Simulation summary

When a Ga atom (bonded to 3 Cl, and to Rh of the surface) of intact adsorbed GaCl3 on bare Rh(111) slab (coverage 1.01 per nm²) is calculated with RPBE ΔSCF on r2SCAN+rVV10 geometries (remark: its lab check passed, but had no case like this; its calibration, in a metal, may not carry over; at best metastable, as a reacted form is lower), the core-level Ga 2p3/2 binding energy (from the Fermi level, calibrated to one measured line) is 1116.70 eV.

We ran HSE06 ΔSCF on r2SCAN+rVV10 geometries on a Ga atom (bonded to 3 Br, and to O of the surface) of intact adsorbed GaBr3 on α-cristobalite SiO2(101) with 4.9 single silanols per nm² (coverage 0.61 per nm²) (remark: its lab check passed, but had no case like this; its calibration, in a metal, may not carry over) and found that its core-level Ga 2p3/2 binding energy (from the vacuum level of the adsorbate-free surface, calibrated to one measured line) is 1124.48 eV.

When a surface Ga atom (bonded to 3 O, and to C of the adsorbate; 0.1 Å above the adsorbate-free surface's top heavy atom) beside intact adsorbed acetylacetone (enol) on bare β-Ga2O3 (010) surface (coverage 0.73 per nm²) is calculated with HSE06 ΔSCF on r2SCAN+rVV10 geometries (remark: its lab check passed, but had no case like this; the surface is metastable, as it has a lower form; its calibration, in a metal, may not carry over; at best metastable, as a reacted form is lower; a bond of the surface opens), the core-level Ga 2p3/2 binding energy (from the vacuum level of the adsorbate-free surface, calibrated to one measured line) is 1122.82 eV.

When a surface Ga atom (bonded to 3 As, and to O of the adsorbate; 0.5 Å below the adsorbate-free surface's top heavy atom; one of 2 alike) beside intact adsorbed Si(OEt)4 on bare GaAs(110) (coverage 0.74 per nm²) is calculated with PBEsol ΔSCF on r2SCAN+rVV10 geometries (remark: its lab check passed, but had no case like this; its calibration, in a metal, may not carry over), the core-level Ga 2p3/2 binding energy (from the vacuum level of the adsorbate-free surface, calibrated to one measured line) is 1121.89 eV.

When a surface Ga atom (bonded to 3 N, and to Mo of the adsorbate; level with the adsorbate-free surface's top heavy atom) beside intact adsorbed Mo(CO)6 on bare GaN (10-10) substrate (coverage 1.01 per nm²) is calculated with r2SCAN ΔSCF on r2SCAN+rVV10 geometries (remark: its lab check passed, but had no case like this; its calibration, in a metal, may not carry over), the core-level Ga 2p3/2 binding energy (from the vacuum level of the adsorbate-free surface, calibrated to one measured line) is 1122.53 eV.

When a surface Ga atom (bonded to 3 As, and to O of the adsorbate; 0.5 Å below the adsorbate-free surface's top heavy atom) beside intact adsorbed O3 on bare In0.5Ga0.5As (110) substrate (coverage 0.69 per nm²) is calculated with HSE06 ΔSCF on r2SCAN+rVV10 geometries (remark: its lab check passed, but had no case like this; the alloy is an ordered stand-in; its calibration, in a metal, may not carry over; at best metastable, as a reacted form is lower), the core-level Ga 2p3/2 binding energy (from the vacuum level of the adsorbate-free surface, calibrated to one measured line) is 1121.30 eV.

When a surface Ga atom (bonded to 3 O, and to N of the adsorbate; 1.2 Å below the adsorbate-free surface's top heavy atom) beside the adsorbed product of the step O-Ti(NMe2)3* + H2O → O-Ti(NMe2)2(OH)* + HNMe2 (earlier: Ti(NMe2)4 binds at O-H and loses NMe2 as HNMe2) on amorphous InGaZnO4 surface at a coverage of 6.9 OH per nm² (coverage 0.86 per nm²) is calculated with r2SCAN ΔSCF on r2SCAN+rVV10 geometries (remark: its lab check passed, but had no case like this; one small patch, and a learned potential made the glass; the surface is metastable, as it has a lower form; its calibration, in a metal, may not carry over; the product may have lower forms), the core-level Ga 2p3/2 binding energy (from the vacuum level of the adsorbate-free surface, calibrated to one measured line) is 1121.99 eV.